Calculated properties

With r2SCAN on r2SCAN+rVV10 geometries, we obtain for a Cl atom (in Cl3Ti; bonded to Ti; one of 2 alike) of reacted TiCl4 (split into Cl3Ti (on F, O and Zn) and Cl (on Zn)) on fluorinated w-ZnO(10-10), 11.9 F nm⁻² (at a coverage of 0.75/nm²) (remark: the surface is metastable, as it has a lower form; other products may be lower) a Bader effective charge of chlorine in the ground state of -0.47 e, a q_Bader(Cl) with the core hole (hole charge included) of 0.13 e, an increase in the adsorbate's Bader electron population with the core hole (an overestimate of the charge transfer) of 0.32 and a full span of initial-state Cl 2p3/2 XPS shifts within the set of like atoms (highest − lowest) of 0.22 eV. With r2SCAN meta-GGA, we obtain for Cl on O's site next to Ge on Al's site in α-Al2O3 (R-3c) (charge -2, atom: Cl with 3 Al at 2.11 to 2.22 Å, 1 Ge at 2.65 Å and 3 O at 2.71 to 2.73 Å, part of the defect) a ground-state partial charge on chlorine from Bader analysis of -0.93 e. Calculations on a Cl atom (bonded to Cl, and to O and Hf of the surface) of intact adsorbed Cl2 on pristine monoclinic HfO2(001) (at a coverage of 0.95/nm²) with r2SCAN on r2SCAN+rVV10 geometries (remark: the surface is metastable, as it has a lower form; partly dissociated, with a bond stretched by over 18%; at best metastable, as a reacted form is lower; a bond of the surface opens; less sure, as electrons probably drifted into a level that the hole pulls down) yield a q_Bader(Cl) with the core hole (hole charge included) of 0.36 e and an increase in the adsorbate's Bader electron population with the core hole (an overestimate of the charge transfer) of 0.47. With r2SCAN on r2SCAN+rVV10 geometries, we obtain for a Cl atom (bonded to Mo) of intact adsorbed MoCl5 on α-cristobalite SiO2(101) with 4.9 single silanols per nm² (coverage 0.61 per nm²) a Bader effective charge of chlorine in the ground state of -0.36 e, a q_Bader(Cl) with the core hole (hole charge included) of 0.14 e and an increase in the adsorbate's Bader electron population with the core hole (an overestimate of the charge transfer) of 0.19. With r2SCAN on r2SCAN+rVV10 geometries, we obtain for a Cl atom (bonded to Ge; 4.0 Å above the adsorbate-free surface's top heavy atom) of intact adsorbed GeCl4 on (111) surface of iridium with 25% of its fcc hollows occupied by oxygen in a 2×2 superstructure (at a coverage of 0.98/nm²) (remark: at best metastable, as a reacted form is lower) a Bader effective charge of chlorine in the ground state of -0.48 e, a q_Bader(Cl) with the core hole (hole charge included) of 0.06 e and an increase in the adsorbate's Bader electron population with the core hole (an overestimate of the charge transfer) of 0.75. Calculations on a Cl atom (bonded to Al of the surface) of the adsorbed product of the step BCl3 → BCl2* + Cl* on clean Al(111) (at a coverage of 0.91/nm²) with r2SCAN on r2SCAN+rVV10 geometries (remark: the product may have lower forms) yield a Bader effective charge of chlorine in the ground state of -0.82 e, a q_Bader(Cl) with the core hole (hole charge included) of -0.10 e and an increase in the adsorbate's Bader electron population with the core hole (an overestimate of the charge transfer) of 0.37. With r2SCAN on r2SCAN+rVV10 geometries, we obtain for a Cl atom (in Cl3Ti; bonded to Ti; Cl-Ti 2.21 Å) of the adsorbed product of the step TiCl4 → TiCl3* + Cl* on clean MgO(100) (at a coverage of 0.71/nm²) (remark: the product may have lower forms) a Bader effective charge of chlorine in the ground state of -0.56 e, a q_Bader(Cl) with the core hole (hole charge included) of 0.07 e and an increase in the adsorbate's Bader electron population with the core hole (an overestimate of the charge transfer) of 0.24. Calculations on a Cl atom (in Cl2MoO; bonded to Mo, and to Ti of the surface; Cl-Mo 2.44 Å, Cl-surface Ti 2.58 Å) of reacted MoOCl4 (split into Cl2Mo (on Si and Ti), O (on Si and Ti) and 2 × Cl (on Ti)) on bare C54-TiSi2(001) (coverage 0.64 per nm²) with r2SCAN on r2SCAN+rVV10 geometries (remark: the thin slab distorts; the surface is metastable, as it has a lower form; other products may be lower) yield a Bader effective charge of chlorine in the ground state of -0.60 e, a q_Bader(Cl) with the core hole (hole charge included) of -0.04 e and an increase in the adsorbate's Bader electron population with the core hole (an overestimate of the charge transfer) of 0.67. With r2SCAN on r2SCAN+rVV10 geometries, we obtain for a Cl atom (bonded to Ge, and to Ni of the surface; one of 2 alike) of intact adsorbed GeCl4 on clean (010)-oriented NiSi surface (Pnma convention, b shorter than a and c) (at a coverage of 0.89/nm²) (remark: the thin slab distorts; the surface is metastable, as it has a lower form; partly dissociated, with a bond stretched by over 18%; at best metastable, as a reacted form is lower) a Bader effective charge of chlorine in the ground state of -0.57 e, a q_Bader(Cl) with the core hole (hole charge included) of -0.02 e, an increase in the adsorbate's Bader electron population with the core hole (an overestimate of the charge transfer) of 0.56 and a full span of initial-state Cl 2p3/2 XPS shifts within the set of like atoms (highest − lowest) of 0.09 eV. Calculations on a Cl atom (bonded to W, and to 3 Mo of the surface; one of 2 alike) of intact adsorbed WOCl4 on clean Mo(110) (at a coverage of 0.89/nm²) with r2SCAN on r2SCAN+rVV10 geometries (remark: partly dissociated, with a bond stretched by over 18%; at best metastable, as a reacted form is lower) yield a Bader effective charge of chlorine in the ground state of -0.61 e, a q_Bader(Cl) with the core hole (hole charge included) of -0.11 e, an increase in the adsorbate's Bader electron population with the core hole (an overestimate of the charge transfer) of 0.64 and a full span of initial-state Cl 2p3/2 XPS shifts within the set of like atoms (highest − lowest) of 0.16 eV. With r2SCAN on r2SCAN+rVV10 geometries, we obtain for a Cl atom (bonded to Si; accepting an H bond from O) of intact adsorbed SiCl4 on surface-hydroxylated m-ZrO2(-111) (4.5 OH_br/nm²) (at a coverage of 0.75/nm²) (remark: partly dissociated, with a bond stretched by over 18%; a bond of the surface opens) a Bader effective charge of chlorine in the ground state of -0.74 e, a q_Bader(Cl) with the core hole (hole charge included) of -0.01 e and an increase in the adsorbate's Bader electron population with the core hole (an overestimate of the charge transfer) of 0.18. Calculations on a Cl atom (in Cl4Hf; bonded to Hf; Cl-Hf 2.34 Å; one of 2 alike) of reacted HfCl4 (turned into Cl4H2HfS (with H2S from the slab, on S and Zn)) on zinc-blende ZnS(110) surface with one H2S for every top-layer Zn, a third of them dissociated into SH and H (at a coverage of 0.82/nm²) with r2SCAN on r2SCAN+rVV10 geometries (remark: the surface is metastable, as it has a lower form; other products may be lower) yield a Bader effective charge of chlorine in the ground state of -0.59 e, a q_Bader(Cl) with the core hole (hole charge included) of 0.10 e and an increase in the adsorbate's Bader electron population with the core hole (an overestimate of the charge transfer) of 0.20. With r2SCAN on r2SCAN+rVV10 geometries, we obtain for a Cl atom (in Cl4Ta; bonded to Ta; one of 2 alike) of reacted TaCl5 (split into Cl4Ta (on In and O) and Cl (on In)) on bare bixbyite In2O3(111) (coverage 0.56 per nm²) (remark: other products may be lower) a Bader effective charge of chlorine in the ground state of -0.54 e, a q_Bader(Cl) with the core hole (hole charge included) of 0.11 e, an increase in the adsorbate's Bader electron population with the core hole (an overestimate of the charge transfer) of 0.32 and a full span of initial-state Cl 2p3/2 XPS shifts within the set of like atoms (highest − lowest) of 0.27 eV. Calculations on an additional Cl atom in a-Ru37Ta37N26 (in one cell, at the highest saddle of the easiest endless path, with nearby atoms Ru 2.25, Ru 2.26, Ru 2.33, Ru 2.37, Ru 2.44, Ta 2.47 Å away) with r2SCAN meta-GGA (remark: a learned potential made the glass) yield a Cl Bader charge of -0.68 e, an approximate volume change per added Cl atom of 24.4 Å³ and a largest displacement of any host atom (here Ru) of 0.74 Å. With r2SCAN on r2SCAN+rVV10 geometries, we obtain for a Cl atom (bonded to Ta of the surface) of reacted SiH2Cl2 (split into ClH2Si (on O) and Cl (on Ta)) on non-crystalline Ta2O5 carrying 4.7 OH per nm² of surface (at a coverage of 0.79/nm²) (remark: one small patch, and a learned potential made the glass; the surface is metastable, as it has a lower form; other products may be lower) a Bader effective charge of chlorine in the ground state of -0.66 e, a q_Bader(Cl) with the core hole (hole charge included) of 0.06 e and an increase in the adsorbate's Bader electron population with the core hole (an overestimate of the charge transfer) of 0.27. With r2SCAN on r2SCAN+rVV10 geometries, we obtain for a Cl atom (in C2H6ClSi; bonded to Si, and to Si of the surface) of reacted SiMe3Cl (split into C2H6ClSi (on C and Si) and CH3 (on Si)) on clean 4H-SiC (11-20) (at a coverage of 0.93/nm²) (remark: other products may be lower) a Bader effective charge of chlorine in the ground state of -0.78 e, a q_Bader(Cl) with the core hole (hole charge included) of -0.08 e and an increase in the adsorbate's Bader electron population with the core hole (an overestimate of the charge transfer) of 0.24. With r2SCAN meta-GGA, we obtain for an additional Cl atom in a-Ta50C25N25 (in one cell, at the highest saddle of the easiest endless path, with nearby atoms Ta 2.29, Ta 2.32, C 2.40, Ta 2.41, C 2.54, C 2.59, N 2.59, C 2.62 Å away) (remark: a learned potential made the glass) a Cl Bader charge of -0.69 e, an approximate volume change per added Cl atom of 29.0 Å³ and a largest displacement of any host atom (here C) of 2.78 Å.